Simulation summary

crystal  space group  case  theory  remark  result
bare CaO(100)  -  reaction Ca* + 2 CH3OH(g) → Ca vacancy holding 2 H + Ca(OCH3)2(g) at a top Ca atom (originally bonded to 5 O), 1.37 nm² cell  rev-vdW-DF2//r²SCAN+rVV10  r2SCAN+rVV10 missed its lab check on which materials etch  ΔE_rxn per atom removed (overall reaction) 1.84 eV
Se-for-S substitution in suspended single-layer SnS with puckered (phosphorene-like) structure  -  -  dielectric-dependent range-separated hybrid r²SCAN  -  charge state with the lowest formation energy at midgap EF 0.00 e; only stable charge state 0.00 e
amorphous InGaO_x (In/Ga = 1/1)  -  In atom (bonded to 5 O; to 6 O without the defect; 3.77 Å from the defect) at an O vacancy with one H 3.3 Å away (charge -1; as H on metal; the missing O was bonded to 1 In and 2 Ga; the metals nearest to the vacant site are In at 1.5 Å, Ga at 1.7 Å, Ga at 2.7 Å, Ga at 3.5 Å and In at 3.7 Å)  r2SCAN  such values missed their lab check, which had only other elements; a learned potential made the glass; metals trap two of the electrons, and in HSE06 such forms are almost never as stable as charge +1; the sign means little, as η is near 1  ¹¹⁵In NMR quadrupolar coupling parameter C_Q -230 MHz; EFG tensor asymmetry 0.96
TaN  P-62m  Au substitutional on N  r2SCAN  -  q_Bader(Au) -1.38 e; magnetic moment on the Au atom 0 Bohr magnetons; relaxation volume 17.8 Å3; shortest Au-Ta interatomic distance 2.31 Å; shortest Au-N interatomic distance 2.82 Å
hexagonal La2O3  -  Cu_La, charge +1, spin 1/2, about C1 symmetry, nucleus: La with 7 O at 2.34 to 2.82 Å, 2.73 Å from the atom with the most spin  r²SCAN on HSE06 geometries  a lower, rearranged state exists; the isotropic part lacks core polarization  isotropic part of the ¹³⁹La hyperfine tensor -12.4 MHz; axial component T of the ¹³⁹La A-tensor (A∥ = a_iso + 2T) -1.09 MHz
Ti(0001) (clean surface)  -  ordered monolayer of the amine C18H39N (R-NH2 → RNH2*, R = octadecyl), 5.39 molecules per nm², 2 per cell  BEEF-vdW on rev-vdW-DF2 geometries  not checked against measurements; r2SCAN+rVV10's magnetism here may be an artefact  WF of the uncoated surface 4.53 eV
reaction Si(CH3)(N(C(CH3)(NCH(CH3)2))(CH(CH3)2))* → SiN(C(CH3)(NCH(CH3)2))(CH(CH3)2)* + CH3* on Co(0001)  -  -  harmonic transition-state theory on RPBE//rev-vdW-DF2  -  base-10 logarithm of the forward reaction rate constant in s⁻¹ at 200 °C -8.3; base-10 logarithm of the forward reaction rate constant in s⁻¹ at 300 °C -4.7; base-10 logarithm of the forward reaction rate constant in s⁻¹ at 400 °C -2.2; base-10 logarithm of the per-site reverse rate constant in s⁻¹ at 300 °C and unit coverages -5.7
magnesium oxide MgO  -  (Vac_O–Ti_Mg) defect complex, charge +1, spin 1/2, about C2v symmetry, nucleus: O with 1 Ti at 2.10 Å and 5 Mg at 2.11 to 2.13 Å, 2.1 Å from the atom with the most spin, mean of 2 alike  HSE06  -  smallest-magnitude principal value of the ¹⁷O hyperfine tensor 3.52 MHz; ¹⁷O principal hyperfine coupling constant (middle by magnitude) 3.87 MHz; ¹⁷O principal hyperfine coupling constant (largest in magnitude) -12.5 MHz; core correction A1c to the ¹⁷O Fermi-contact hyperfine coupling 3.05 MHz
rhombohedral zinc indium gallium oxide ZnInGaO4  R3m  As_O, ordered model, (1 Ga + 3 Zn)-coordinated O site, charge -1, no free-carrier scattering, 1e20 defects/cm³, averaged over directions  PBEsol (partly with r²SCAN force constants) + T-matrix and Boltzmann transport  the same calculation in r2SCAN missed its lab check on dopants that give free carriers; the defect's scattering is probably a little low; the change in the bonds probably reaches beyond the atoms calculated; the real, disordered material conducts heat much less well  κ_lat at 300 K with the defect modeled as a pure force-constant perturbation 17.4 W m⁻¹ K⁻¹
quartz-type GeO2  -  (Si_Ge–Al_Ge) defect complex, charge 0, spin 1/2, about C1 symmetry, nucleus: O with 1 Ge at 1.82 Å and 1 Al at 1.87 Å, with the most spin  r²SCAN on HSE06 geometries  HSE06, which gave the structure, may spread the hole too far; in a test radical the isotropic part was over 25% off the all-electron value  isotropic ¹⁷O HFCC -79.5 MHz; anisotropic ¹⁷O hyperfine coupling constant b (A∥ = a + 2b) -103 MHz
β-Si3N4(0001) surface terminated with 6.0 NH2 and 6.0 NH per nm²  -  band of the rock of NH2 bonded to Hf and Si (mixed with the twist of NH2 bonded to Hf and Si; one mode per cell) at the reacting site before the step N-HfCl3* + N2H4 → N-HfCl2(NHNH2)* + HCl (earlier: HfCl4 binds at N-H and loses Cl as HCl), 1.5 nm² cell  PBEsol  such values missed their lab check in r2SCAN+rVV10; less sure, as it couples to atoms that were held  harmonic frequency 826 cm⁻¹
N on O's site in amorphous In-Ga-Zn oxide (In:Ga:Zn = 3:1:2)  -  at an O site originally bonded to Zn at 1.93 Å, In at 2.17 Å, Zn at 2.22 Å, In at 2.26 Å  HSE06  a learned potential made the glass; not checked against measurements, and a related check on crystals missed; a single hole may be bound too weakly; one site in one model; includes a lasting rearrangement of the glass  trap depth Ec − Et (+/0) 0.41 eV; trap level Et − Ev (+/0) 1.60 eV
monoclinic HfO2  P21/c  Mg on Hf's site next to Ti on Hf's site, charge -2, atom: Mg with 7 O at 2.07 to 2.49 Å, part of the defect  r2SCAN  -  ground-state partial charge on magnesium from Bader analysis 1.71 e
orthorhombic titanium silicide TiSi  Pnma  atomic site-swapping disorder, long-range order parameter 0.90, where 1 is ordered and 0 random, begun with parallel moments, atoms at rest, averaged over directions, two spin channels in parallel  r²SCAN + Kubo-Greenwood on PBEsol geometries  not checked against measurements; spin mixing could raise it; may be somewhat high, as the method gives the perfect crystal a resistivity too; the host has few or slow carriers, so it may be off severalfold; this functional tends to overestimate metals' moments; relaxed without spin  residual (zero-temperature) resistivity 169 uOhm cm
cubic Y2O3  Ia-3  N on O's site next to Si on Y's site, charge +3, spin 1/2, on the Y site with 6 O at a mean 2.28 Å, about C1 symmetry, nucleus: Y with 6 O at 2.17 to 2.66 Å, 3.48 Å from the atom with the most spin  r²SCAN on HSE06 geometries  the isotropic part lacks core polarization  ⁸⁹Y Fermi contact coupling a_iso -5.17 MHz; ⁸⁹Y dipolar hyperfine coupling constant T (A∥ = A_iso + 2T) -0.93 MHz
first intermediate species in the mechanism by which HF2⁻ splits the Zr–O linkage of Zr(OH)3–OZr(OH)3 (a molecular cluster model of ZrO2) in water  -  4 further explicit waters, etchant at 1 mol/L, a path on which the metal first binds the new group; at this point: with the bond whole and a new group other than water on the metal  ωB97M-V/SMD//B3LYP-D4  -  WBI of the Zr–O bond to the leaving group 0.40; IAO charge on the central Zr atom 1.74 e; IAO partial charge of the leaving oxygen atom -0.82 e; WBI of the newly formed Zr–F bond 0.59